HSE06 (partly with r2SCAN force constants) + T-matrix and Boltzmann transport predicts that a Mn-on-Ga substitution in gallium nitride GaN (defect conc. 1E20/cm3, q = +2, 2 unpaired e⁻, directional avg., excl. free-carrier scattering) (remark: the same calculation in r2SCAN missed its lab check on dopants that give free carriers; the defect's scattering is probably a little low; leaves out scattering by the defect's spin or reorientation; the change in the bonds probably reaches beyond the atoms calculated; from a small supercell, whose images affect the defect strongly) has a phononic thermal conductivity k$_{ph}$ at 200 K of 259 W/(m·K), a phononic thermal conductivity k$_{ph}$ at 400 K of 116 W/(m·K) and a phononic thermal conductivity k$_{ph}$ at 600 K of 77.0 W/(m·K). r²SCAN predicts that Ir at a substitutional site in Ta in Im-3m (remark: not checked against measurements) has an E$_{sol}$(Ir) vs. bulk Ir of -2.04 eV. PBE0-D3(BJ)/SMD//B3LYP-D4 gives oxidation by aqueous HO$_2$⁻ of the Si–H bond in silicon modeled as a Si(SiH$_3$)F$_2$–H cluster (pathway other than the lowest located, oxidation via two or more elementary steps, 3 additional waters treated explicitly, 1 molar etchant) (remark: this method missed its lab check; rough, as a constrained structure stands in for a saddle) an activation free energy at 25 °C (largest rise from the reactants or any earlier minimum) of 64.3 kJ mol⁻¹. r2SCAN+rVV10//rev-vdW-DF2 predicts that CO_ads on iridium (100) (remark: the same calculation in rev-vdW-DF2 missed its lab check on binding energies) has a harmonic Gibbs free energy of adsorption at 10 Pa and 200 °C of -1.33 eV, a harmonic Gibbs free energy of adsorption at 10 Pa and 300 °C of -1.11 eV and a harmonic Gibbs free energy of adsorption at 10 Pa and 400 °C of -0.88 eV. B2GP-PLYP-D3(BJ)//ωB97X-D3(BJ) gives gaseous AgCl (name: silver monochloride) (remark: this method's mean absolute error is over its lab check's limit) an adiabatic electron affinity of 1.53 eV. DLPNO-CCSD(T)/CBS//B3LYP-D4 plus ωB97M-V/SMD solvation predicts that the aqueous cleavage of the Si-N bond of Si(OH)3-NH2 (a cluster model of silicon nitride) by HF (4 further explicit waters, etchant at 1 mol/L, associative path) (remark: this method missed its lab check; the change with temperature is unreliable; ωB97M-V's Si-N barriers are far below those from measured etch rates) has a log10 of the per-bond transition state theory rate in s⁻¹ at 80 °C in 1 M etchant of 9.0. rev-vdW-DF2 predicts that 4-atom Pd cluster on α-cristobalite SiO$_2$(101) with 4.9 F per 100 Å² (lowest-lying isomer found, unreacted with the support) (remark: the same calculation in r2SCAN+rVV10 missed its lab check; an atom lies within the surface) has an E$_b$ = [n E$_{adatom}$/slab − E$_{cluster}$/slab − (n − 1) E$_{slab}$]/n of 1.24 eV and a ΔE for detaching one adatom to infinite separation on the surface of 2.34 eV. RPBE on rescaled r2SCAN geometries predicts that one bromine atom introduced into the amorphous Ru$_{50}$Ta$_{50}$ structure (in one cell, at the highest saddle of the easiest endless path, with nearby atoms Ru 2.43, Ta 2.49, Ta 2.50, Ru 2.53, Ta 2.62, Ru 2.70, Ru 2.76 Å away, without zero-point energy) (remark: not checked against measurements; a most stable site has a host atom moved to another place, and a lower one may have been missed; for H in metallic glasses such barriers are mostly above the measured ones; a learned potential made the glass) has an activation energy for diffusion Q$_d$ of 2.17 eV. RPBE on r2SCAN geometries gives slip by 1/3[11-20] on (0001) in CoSn in P6/mmm (between atomic planes 2.10 Å apart) (remark: not checked against measurements) an unstable stacking energy, atoms relaxed only perpendicular to the fault plane of 1062 mJ/m². RPBE//rev-vdW-DF2 predicts that dissociation of adsorbed O$_2$ into 2 adsorbed O on Rh(111) precovered with 2.5 N,N'-dimethylacetamidinate per nm² (1.57 nm² cell, Me-amd: N,N'-dimethylacetamidinate) (remark: not checked against measurements) has a ΔE of reaction with adsorbates at infinite separation of -2.40 eV. transition-state theory on r2SCAN+rVV10 predicts that one Br atom on free-standing graphene with a four-atom hole (one C and its three neighbours) whose 6 rim atoms each carry one H (remark: not checked against measurements; the atom probably desorbs more easily than it passes; rough, by a factor of ten or more; no tunnelling) has a decimal logarithm of the 25 °C crossing rate in s⁻¹ over the through-sheet barrier from the as-landed state of -25.6, a log10 of the attempt frequency in s⁻¹ for penetrating the sheet from the landing site, 25 °C of 11.1, a decimal logarithm of the 400 °C crossing rate in s⁻¹ over the through-sheet barrier from the as-landed state of -5.1 and a log10 of the attempt frequency in s⁻¹ for penetrating the sheet from the landing site, 400 °C of 11.1. PBE0-D3(BJ) on r2SCAN+rVV10 geometries gives the reaction Ta-N + HBr → Ta-Br + H-N of one molecule with one Ta-N bond in amorphous Ta3N5 (at one 1.94 Å bond picked for a low product, with the attacked Ta bonded to 5 N, and the leaving N to 3 Ta at angles of 100° and 102° to the bond) (remark: the same calculation in r2SCAN+rVV10 missed its lab check on reaction energies; a learned potential made the glass; other bonds change too; the search is unsure in glasses with a metal; the molecule falls apart with no barrier; the attacked bond doesn't fully break) an E(product) − E(empty glass) − E(free molecule) of -0.95 eV. optB86b-vdW on r2SCAN geometries gives Mn on N's site in W2N in I41/amd (remark: not checked against measurements; the host's order may not be its lowest) a solution energy of Mn relative to bulk Mn and N$_2$ of 4.73 eV. r²SCAN gives Ca on Al's site next to Y on Al's site in alpha-Al2O3 in R-3c (in its lowest form at each charge) (remark: not checked against measurements) an ε(0/−) − E$_v$ of 0.63 eV, a rate of change with pressure of E$_T$ − E$_V$ for the (0/-1) level of 4 meV/GPa and a linear pressure coefficient of E$_{CBM}$ − ε(0/-1) of 45 meV/GPa. r²SCAN predicts that vacancy-mediated Ga diffusion in niobium nitride Nb$_4$N$_3$ in I4/mmm (substitutional on the Nb site, paired with V_Nb) (remark: not checked against measurements; activation energies built on it missed their lab check) has an E$_m$ in the (001) plane of 3.60 eV, an upper bound on the migration barrier for three-dimensional diffusion of 3.78 eV and a highest saddle-point energy for solute jumps, relative to the most stable solute–vacancy pair of 1.36 eV. rev-vdW-DF2 predicts that adsorbed Hf(NH$_3$)Br on Hf/N-terminated HfN(100) (remark: this method missed its lab check) has a formation energy taking Hf(s), HBr(g), NH$_3$(g) and H$_2$(g) as the reference states of -1.99 eV. PBEsol ΔSCF on HSE06 geometries gives a Hf atom (bonded to 6 O at 2.05 to 2.30 Å; 2.1 Å from the defect's centre; 4.1 Å into the monoclinic HfO2 from the interface) at an O vacancy (charge 0; 5.9 Å into the monoclinic HfO2 from the interface) in a stack of (001)-oriented monoclinic HfO$_2$ on amorphous SiO$_2$ (remark: atoms' shifts narrowly missed their lab check; one small model of the interface; the frozen core made Hf's shifts 21% too large in test molecules) a Hf 4f CLS vs. the same atom with the defect absent of -0.66 eV, a Hf 4f binding-energy shift excluding final-state screening, vs. the same atom with no defect of -0.29 eV and a final-state term of ΔE$_B$(Hf 4f) relative to the same atom in the defect-free model of -0.37 eV. harmonic transition-state theory on rev-vdW-DF2 predicts that Al(CH$_3$)$_3$* + NiCl$_2$* → Al(CH$_3$)$_3$Cl* + NiCl* on NiAl(100) (Al termination) (remark: this method missed its lab check on barriers; a bond is so stretched that an adsorbate may be little more than its pieces; only an estimate, as no saddle converged; further bonds break past the saddle) has a log₁₀(k_−1/s⁻¹), reverse step, per site with θ = 1 for each reacting adsorbate, T = 300 °C of 12.3. LAK ΔSCF on r2SCAN geometries predicts that a Zn atom (with a share of the trapped electrons; neighbours O at 1.93, 1.94 and 2.04 Å; nearest metal Zn at 2.83 Å; 1.55 Å from the defect) at an O vacancy (charge 0; the missing O was bonded to 3 In and 1 Zn; nearest metals Zn at 1.5 Å, In at 2.1 Å, In at 2.1 Å, In at 2.6 Å and In at 3.5 Å) in amorphous In-Ga-Zn oxide (In:Ga:Zn = 2:1:1) (remark: not checked against measurements; a learned potential made the glass; it may ionize in a larger cell) has a Zn 2p XPS binding energy shift vs. the mean over Zn atoms in the defect-free film of -0.38 eV. PBEsol predicts that the band of the antisymmetric Ru-O stretch of O bonded to C and three Ru (mixed with the skeletal bend at Ru bonded to O and 9 Ru; 2 modes per cell) at the reacting site before the step OMe* → H2C=O* + H* (earlier: OMe is adsorbed alone) on bare Ru(0001) (1.0 nm² cell) (remark: such values missed their lab check in r2SCAN+rVV10) has a harmonic vibrational frequency (intensity-weighted average) of 330 1/cm. HISS predicts that C on O's site next to La on Hf's site in monoclinic HfO2 in P21/c (on the O site with 4 Hf neighbours at a mean 2.20 Å, net spin 1 μB at charge 0 and 0 μB at charge -1) has a mass-weighted displacement ΔQ between charge states 0 and -1 of 2.82 amu^½ Å and a maximum atomic displacement between charge states 0 and -1 of 0.14 Å. HSE06 on r2SCAN geometries predicts that an O atom (bonded to 3 In and 1 Ga; 2.81 Å from the defect) at an O vacancy (charge +2; the missing O was bonded to 2 In and 1 Ga; nearest metals Ga at 2.1 Å, In at 2.4 Å, In at 2.4 Å, In at 3.5 Å and Ga at 3.7 Å) in amorphous multicomponent oxide with In, Ga and Zn cations in a mole ratio of 3:2:1 (remark: such values missed their lab check; a learned potential made the glass; the sign means little, as η is near 1) has a ¹⁷O C_Q of 2.50 MHz. PBEsol on HSE06 geometries gives As on Ge's site in rutile GeO2 in P42/mnm (charge 0, spin 1/2, about D2h symmetry, nucleus: Ge with 6 O at 1.87 to 1.92 Å, 2.9 Å from the atom with the most spin, mean of 2 alike) (remark: this charge is never the stable one; the sign means little, as η is near 1) an e²qQ/h of ⁷³Ge of 15.8 MHz. ωB97M-V/SMD//B3LYP-D4 predicts that the transition state in the aqueous cleavage of the Ge-H bond of GeH(SiH3)2-H (a cluster model of SiGe) by acid hydrolysis with H3O⁺ (3 further explicit waters, etchant at 1 mol/L, direct path with no adduct; at this point: Ge-O forms, Ge-H breaks and 2 H transfers) has a Wiberg bond index of the Ge–H bond to the leaving group of 0.38, a q$_{IAO}$(central Ge) of 0.27 e, an IAO charge on the leaving H of -0.13 e and a Wiberg index of the developing Ge···O bond of 0.22. ωB97X-D3(BJ) gives the product complex of the gas-phase reaction Zr(N(CH3)2)4 + C6H5OH → Zr(OC6H5)(N(CH3)2)3 + HN(CH3)2 (singlet; second reactant: a molecular model of a phenolic hydroxyl; surface modeled: an oxidised carbon mask, or a resist) a H–N separation for the bond created by the reaction of 1.02 Å and a bond order (Mayer) of the H–N bond formed on going from reactants to products of 0.94. HISS predicts that a Pd-on-Ti substitution in rutile (TiO$_2$) (μ$_{tot}$(q = +1) = 1 μB, μ$_{tot}$(q = 0) = 0 μB) (remark: the same atoms are lower as another defect; depends on the cell's size; such values missed their lab check) has a vertical emission energy for radiative capture of an electron by the defect in charge state +1 of 2.19 eV. LAK on r2SCAN geometries gives an O atom (bonded to 2 Ga and 1 Zn at 1.84 to 1.99 Å) in amorphous multicomponent oxide with In, Ga and Zn cations in a mole ratio of 2:3:1 (no defects, quench #7) (remark: such values missed their lab check; a learned potential made the glass) a ¹⁷O C_Q of 3.76 MHz. r2SCAN-D4//ωB97X-D3(BJ) gives the gas-phase protolysis PtF6 + PH3 → Pt(PH2)F5 + HF (remark: the same calculation in ωB97M-V missed its lab check on transition metals' reaction enthalpies; a species has a lower, rearranged form; strong spin-orbit coupling is left out; a species is a high-lying triplet, not what would really form) a ΔH$_r$(T = 298 K) of -182.4 kJ mol⁻¹. RPBE//rev-vdW-DF2 gives the reaction SiCl2F* → SiCl2* + F* on Si-terminated ZrSi2(021) (axes c < a < b) an activation energy from the adsorbed reactant of 1.15 eV. HSE06 on r2SCAN geometries gives undissociated screw dislocation with interstitial Ga at its core, in Si in Fd-3m (Burgers vector 1/2⟨110⟩, line along ⟨110⟩, core structure: glide set, reconstructed with a double period, one defect per 15.4 Å of line) (remark: the same calculation in r2SCAN missed its lab check) a defect–dislocation binding energy at midgap E$_F$, q = 0 at the core and q = +1 in the bulk, positive for attraction of 1.46 eV and an E$_b$ to the dislocation (q = +1, E$_b$ > 0 attractive) of 1.37 eV. PBEsol (partly with r2SCAN force constants) + T-matrix and Boltzmann transport gives a B-on-P substitution in indium phosphide InP (neutral defect with 2 unpaired electrons, concentration 1 × 10²⁰ cm⁻³) (remark: the same calculation in r2SCAN missed its lab check; leaves out scattering by the defect's spin or reorientation; rough, as its electronic state depends on the k-points; sensitive to a small gap between the defect's levels) an average phonon-defect scattering rate at 0.5 THz due to force-constant changes only of 0.14 ns⁻¹, an average phonon-defect scattering rate at 1 THz due to force-constant changes only of 6.5 ns⁻¹, an average phonon-defect scattering rate at 1.5 THz due to force-constant changes only of 61 ns⁻¹, an average phonon-defect scattering rate at 2 THz due to force-constant changes only of 72 ns⁻¹ and an average phonon-defect scattering rate at 3 THz due to force-constant changes only of 6.0 ns⁻¹. r2SCAN+rVV10 on rev-vdW-DF2 geometries gives an ordered monolayer of the thiol C10H5F17S (R-SH → RS* + H*, R = 1H,1H,2H,2H-perfluorodecyl, H* on a surface anion) on bare (001)-oriented monoclinic ZrO$_2$ surface (2-molecule cell, 2.48 molecules/nm²) (remark: not checked against measurements; the surface may rebuild to a lower form; includes a rearrangement of the surface) an average reaction energy per adsorbate (uncoated surface and gas as reference, negative = favourable) of -2.62 eV.